{"compound": "gas-phase abstraction Si(CH3)3(N(CH3)2) + NH2 → Si(CH3)3(N(CH2)(CH3)) + NH3", "method": "r2SCAN-D4//ωB97X-D3(BJ)", "enthalpy of reaction at 298 K [kJ/mol]": -69.5}
{"compound": "the gas-phase silylation Ru(C2H5)Cp(CO)2 + SiH2Cl2 → Ru(SiHCl2)Cp(CO)2 + C2H6", "method": "PBE0-D3(BJ)//ωB97X-D3(BJ)", "remark": "not checked against measurements", "enthalpy of reaction at 298 K [kJ/mol]": -160.9}
{"compound": "gas-phase proton-transfer reaction SiH₃F + H₂ → SiH₄ + HF", "method": "ωB97M-V//ωB97X-D3(BJ)", "enthalpy of reaction at 298 K [kJ/mol]": 112.7, "Gibbs free energy of reaction at 100 °C and 1 bar [kJ/mol]": 109.4, "Gibbs free energy of reaction at 200 °C and 1 bar [kJ/mol]": 108.6, "Gibbs free energy of reaction at 300 °C and 1 bar [kJ/mol]": 108.0, "Gibbs free energy of reaction at 400 °C and 1 bar [kJ/mol]": 107.6}
{"compound": "the gas-phase protolysis WO(NH2)3F + NH3 → WO(NH2)4 + HF", "method": "PBE0-D3(BJ)//ωB97X-D3(BJ)", "remark": "the same calculation in ωB97M-V missed its lab check on transition metals' reaction enthalpies", "enthalpy of reaction at 298 K [kJ/mol]": 109.5}
{"compound": "gas-phase ligand exchange MoCp2Cl2 + SiH3N(CH3)2 → Mo(N(CH3)2)Cp2Cl + SiH3Cl", "method": "PBE0-D3(BJ)//ωB97X-D3(BJ)", "remark": "not checked against measurements", "enthalpy of reaction at 298 K [kJ/mol]": 52.4}
{"compound": "the gas-phase protolysis Si(CH3)3(N(CH3)2) + CH3SH → Si(CH3)2(N(CH3)2)(SCH3) + CH4", "method": "CCSD(T)//ωB97X-D3(BJ)", "enthalpy of reaction at 298 K [kJ/mol]": -73.2}
{"compound": "exchange reaction TaH₂Br₃(g) + AlH₃(g) → TaH₃Br₂(g) + AlH₂Br(g)", "method": "PW6B95-D3(BJ)//ωB97X-D3(BJ)", "remark": "not checked against measurements", "enthalpy of reaction at 298 K [kJ/mol]": -1.5}
{"compound": "gas-phase insertion pathway from SiH₃N(CH₃)₂ + GeH₂ to CH₃N(CH₃)SiH₂GeH₃", "method": "PBE0-D3(BJ)//ωB97X-D3(BJ)", "enthalpy of reaction at 298 K [kJ/mol]": -188.7}
{"compound": "the gas-phase abstraction Rh(C2H4)2(acac) + O → Rh(CH3C(O)CHC(CH2)O)(C2H4)2 + OH", "system": "acac: acetylacetonate", "method": "r2SCAN-D4//ωB97X-D3(BJ)", "remark": "the same calculation in ωB97M-V missed its lab check on transition metals' reaction enthalpies", "enthalpy of reaction at 298 K [kJ/mol]": -63.4}
{"compound": "gas-phase abstraction Co(EtCp)2 + H → Co(cyclo[C(CH2CH2)CHCHCHCH])(EtCp) + H2", "method": "PBE0-D3(BJ)//ωB97X-D3(BJ)", "remark": "the same calculation in ωB97M-V missed its lab check on transition metals' reaction enthalpies; a species has a lower, rearranged form", "enthalpy of reaction at 298 K [kJ/mol]": -8.0}
{"compound": "exchange reaction WCl₆(g) + GeH₄(g) → WHCl₅(g) + GeH₃Cl(g)", "method": "PW6B95-D3(BJ)//ωB97X-D3(BJ)", "remark": "not checked against measurements", "enthalpy of reaction at 298 K [kJ/mol]": 20.6}
{"compound": "gas-phase abstraction Pt(MeCp)(CH3)3 + CF3 → Pt(cyclo[C(CH2)CHCHCHCH])(CH3)3 + CHF3", "method": "r2SCAN-D4//ωB97X-D3(BJ)", "remark": "the same calculation in ωB97M-V missed its lab check on transition metals' reaction enthalpies", "enthalpy of reaction at 298 K [kJ/mol]": -59.7}
{"compound": "gas-phase ligand exchange Co(Me-amd)2 + AlCl3 → Co(Me-amd)Cl + Al(Me-amd)Cl2", "system": "Me-amd: N,N'-dimethylacetamidinate", "method": "ωB97M-V//ωB97X-D3(BJ)", "remark": "not checked against measurements", "enthalpy of reaction at 298 K [kJ/mol]": -106.0, "Gibbs free energy of reaction at 100 °C and 1 bar [kJ/mol]": -111.6, "Gibbs free energy of reaction at 200 °C and 1 bar [kJ/mol]": -112.5, "Gibbs free energy of reaction at 300 °C and 1 bar [kJ/mol]": -113.2, "Gibbs free energy of reaction at 400 °C and 1 bar [kJ/mol]": -113.9}
{"compound": "gas-phase proton-transfer reaction HfH₃(CH₃O) + H₂ → HfH₄ + CH₃OH", "method": "ωB97M-V//ωB97X-D3(BJ)", "remark": "this method missed its lab check on transition metals' reaction enthalpies", "enthalpy of reaction at 298 K [kJ/mol]": 214.4, "Gibbs free energy of reaction at 100 °C and 1 bar [kJ/mol]": 206.9, "Gibbs free energy of reaction at 200 °C and 1 bar [kJ/mol]": 204.7, "Gibbs free energy of reaction at 300 °C and 1 bar [kJ/mol]": 202.8, "Gibbs free energy of reaction at 400 °C and 1 bar [kJ/mol]": 201.1}
{"compound": "gas-phase reaction between WOF₄ and HCOOH yielding the addition product W(HCOO)(OH)F₄", "method": "ωB97M-V//ωB97X-D3(BJ)", "remark": "not checked against measurements; a species has a lower isomer", "enthalpy of reaction at 298 K [kJ/mol]": 7.6, "Gibbs free energy of reaction at 100 °C and 1 bar [kJ/mol]": 60.0, "Gibbs free energy of reaction at 200 °C and 1 bar [kJ/mol]": 75.0, "Gibbs free energy of reaction at 300 °C and 1 bar [kJ/mol]": 89.8, "Gibbs free energy of reaction at 400 °C and 1 bar [kJ/mol]": 104.5}
{"compound": "the gas-phase ligand exchange IrH2F4 + BH3 → IrH3F3 + BH2F", "method": "r2SCAN-D4//ωB97X-D3(BJ)", "remark": "not checked against measurements; a species has a lower, rearranged form; strong spin-orbit coupling is left out; a species is a high-lying quartet, not what would really form", "enthalpy of reaction at 298 K [kJ/mol]": -96.5}
{"compound": "gas-phase protolysis MgCp2 + HCl → MgCpCl + CpH", "method": "CCSD(T)//ωB97X-D3(BJ)", "enthalpy of reaction at 298 K [kJ/mol]": -30.6}
{"compound": "gas-phase oxidative addition IrCp + H2O → IrHCp(OH)", "method": "PW6B95-D3(BJ)//ωB97X-D3(BJ)", "remark": "the same calculation in ωB97M-V missed its lab check on transition metals' reaction enthalpies; strong spin-orbit coupling is left out", "enthalpy of reaction at 298 K [kJ/mol]": -267.0}
{"compound": "gas-phase ligand exchange Pt(CH₃)₂(cod) + Al(CH₃)₂Cl ⟶ Pt(CH₃)Cl(cod) + Al(CH₃)₃", "system": "cod: 1,5-cyclooctadiene", "method": "ωB97M-V//ωB97X-D3(BJ)", "remark": "not checked against measurements", "enthalpy of reaction at 298 K [kJ/mol]": 52.0, "Gibbs free energy of reaction at 100 °C and 1 bar [kJ/mol]": 51.0, "Gibbs free energy of reaction at 200 °C and 1 bar [kJ/mol]": 51.2, "Gibbs free energy of reaction at 300 °C and 1 bar [kJ/mol]": 51.4, "Gibbs free energy of reaction at 400 °C and 1 bar [kJ/mol]": 51.7}
{"compound": "gas-phase proton-transfer reaction Al(CH₃)₂Cl + CH₃CH₂OH → Al(CH₃CH₂O)(CH₃)₂ + HCl", "method": "ωB97M-V//ωB97X-D3(BJ)", "enthalpy of reaction at 298 K [kJ/mol]": 27.5, "Gibbs free energy of reaction at 100 °C and 1 bar [kJ/mol]": 34.2, "Gibbs free energy of reaction at 200 °C and 1 bar [kJ/mol]": 36.6, "Gibbs free energy of reaction at 300 °C and 1 bar [kJ/mol]": 39.0, "Gibbs free energy of reaction at 400 °C and 1 bar [kJ/mol]": 41.4}
{"compound": "the gas-phase abstraction Ru(CH2CHCHCH2)(PhEt) + NH2 → Ru(cyclo[C(CHCH3)CHCHCHCHCH])(CH2CHCHCH2) + NH3", "system": "PhEt: ethylbenzene", "method": "PW6B95-D3(BJ)//ωB97X-D3(BJ)", "remark": "the same calculation in ωB97M-V missed its lab check on transition metals' reaction enthalpies", "enthalpy of reaction at 298 K [kJ/mol]": -80.5}
{"compound": "Ti(CH₃)Cl₃ + CH₃CH(CH₃)OH → Ti(CH₃CH(CH₃)O)(CH₃)Cl₂ + HCl (protonolysis, gas phase)", "method": "ωB97M-V//ωB97X-D3(BJ)", "remark": "this method missed its lab check on transition metals' reaction enthalpies", "enthalpy of reaction at 298 K [kJ/mol]": -14.9, "Gibbs free energy of reaction at 100 °C and 1 bar [kJ/mol]": -8.2, "Gibbs free energy of reaction at 200 °C and 1 bar [kJ/mol]": -5.4, "Gibbs free energy of reaction at 300 °C and 1 bar [kJ/mol]": -2.6, "Gibbs free energy of reaction at 400 °C and 1 bar [kJ/mol]": 0.3}
{"compound": "gas-phase ligand exchange Hf(N(CH3)2)3Cp + Zn(C2H5)2 → Hf(N(CH3)2)2(C2H5)Cp + Zn(N(CH3)2)(C2H5)", "method": "PW6B95-D3(BJ)//ωB97X-D3(BJ)", "remark": "not checked against measurements", "enthalpy of reaction at 298 K [kJ/mol]": 65.3}
{"compound": "the gas-phase protolysis Ta(OH)2I3 + H2O → Ta(OH)3I2 + HI", "method": "ωB97M-V//ωB97X-D3(BJ)", "remark": "this method missed its lab check on transition metals' reaction enthalpies", "enthalpy of reaction at 298 K [kJ/mol]": -18.9, "Gibbs free energy of reaction at 100 °C and 1 bar [kJ/mol]": -22.9, "Gibbs free energy of reaction at 200 °C and 1 bar [kJ/mol]": -24.5, "Gibbs free energy of reaction at 300 °C and 1 bar [kJ/mol]": -26.3, "Gibbs free energy of reaction at 400 °C and 1 bar [kJ/mol]": -28.3}
{"compound": "exchange reaction Sc(C₂H₅)Br₂(g) + Zn(C₂H₅)₂(g) → Sc(C₂H₅)₂Br(g) + Zn(C₂H₅)Br(g)", "method": "ωB97M-V//ωB97X-D3(BJ)", "remark": "not checked against measurements", "enthalpy of reaction at 298 K [kJ/mol]": 46.9, "Gibbs free energy of reaction at 100 °C and 1 bar [kJ/mol]": 48.7, "Gibbs free energy of reaction at 200 °C and 1 bar [kJ/mol]": 49.1, "Gibbs free energy of reaction at 300 °C and 1 bar [kJ/mol]": 49.5, "Gibbs free energy of reaction at 400 °C and 1 bar [kJ/mol]": 49.9}
{"compound": "oxidative addition reaction Co(CO)₃ + HBr → CoHBr(CO)₃ in the gas phase", "method": "ωB97M-V//ωB97X-D3(BJ)", "remark": "this method missed its lab check on transition metals' reaction enthalpies; the path may end in a higher isomer of the product", "enthalpy of reaction at 298 K [kJ/mol]": -91.5, "Gibbs free energy of reaction at 100 °C and 1 bar [kJ/mol]": -41.6, "Gibbs free energy of reaction at 200 °C and 1 bar [kJ/mol]": -27.7, "Gibbs free energy of reaction at 300 °C and 1 bar [kJ/mol]": -13.9, "Gibbs free energy of reaction at 400 °C and 1 bar [kJ/mol]": -0.1}
{"compound": "oxidative addition reaction IrCl₃ + SiH₂Cl₂ → IrH(SiHCl₂)Cl₃ in the gas phase", "method": "PW6B95-D3(BJ)//ωB97X-D3(BJ)", "remark": "the same calculation in ωB97M-V missed its lab check on transition metals' reaction enthalpies; a species has a lower, rearranged form; strong spin-orbit coupling is left out; a species is a high-lying triplet, not what would really form", "enthalpy of reaction at 298 K [kJ/mol]": -103.7}
{"compound": "the gas-phase protolysis WOF3I + HI → WOF2I2 + HF", "method": "r2SCAN-D4//ωB97X-D3(BJ)", "remark": "the same calculation in ωB97M-V missed its lab check on transition metals' reaction enthalpies", "enthalpy of reaction at 298 K [kJ/mol]": 32.7}
{"compound": "MoCl₄ + GeH₃ → MoCl₃ + GeH₃Cl (abstraction, gas phase)", "method": "PW6B95-D3(BJ)//ωB97X-D3(BJ)", "remark": "the same calculation in ωB97M-V missed its lab check on transition metals' reaction enthalpies", "enthalpy of reaction at 298 K [kJ/mol]": -70.0}
{"compound": "gas-phase [Cu(iPr-amd)] + O ⟶ [Cu(CH₃CH(CH₂)NC(CH₃)NCH(CH₃)CH₃)] + OH", "system": "iPr-amd: N,N'-diisopropylacetamidinate", "method": "PBE0-D3(BJ)//ωB97X-D3(BJ)", "remark": "the same calculation in ωB97M-V missed its lab check on transition metals' reaction enthalpies", "enthalpy of reaction at 298 K [kJ/mol]": -47.7}
{"compound": "gas-phase insertion pathway from SiH(CH₃)₃ + GeH₂ to CH₃GeH₂SiH(CH₃)CH₃", "method": "CCSD(T)//ωB97X-D3(BJ)", "enthalpy of reaction at 298 K [kJ/mol]": -160.2}
{"compound": "the gas-phase ligand exchange Ti(CH3)Cl3 + SiH2I2 → Ti(CH3)Cl2I + SiH2ClI", "method": "PW6B95-D3(BJ)//ωB97X-D3(BJ)", "remark": "not checked against measurements", "enthalpy of reaction at 298 K [kJ/mol]": -0.4}